## CaB6N6Cl2 in P3, wavelength: 1064
at 1064 nm, r²SCAN carried to HSE06's gap by Miller's rule results
largest phase-matched effective d at 1064 nm: 5.87 pm/V
phase-matched d²/n³ at 1064 nm: 5.57 pm²/V²
powder's d at 1064 nm: 4.41 pm/V
largest d for like polarisations at 1064 nm: 6.39 pm/V